According to r²SCAN+rVV10, Fm-3m LaTe(100) on Fddd BaAu2P4(001), fit 2 has a shortest distance across of 2.87 Å. According to r²SCAN+rVV10, Im-3m Ta(110) on I41/amd LuPO4(110) has a shortest distance across of 2.15 Å and an interface dipole of 1.32 eV.